Calculated properties

near-interfacial Cu_i defect in a SiO2/Si3N4 stack (0.5 Å into the amorphous SiO2 from interface 2, bonded to 2 N + 2 O at charge +2, bonded to 1 N + 1 O + 2 Si at charge -1) was studied in HISS (remark: one site in one model; shallow levels aren't counted; its depth differs with its charge), where its stable charge with the Fermi level at the VBM of amorphous Si3N4 equals 1 e and its stable charge with the Fermi level at the CBM of amorphous Si3N4 equals -1 e.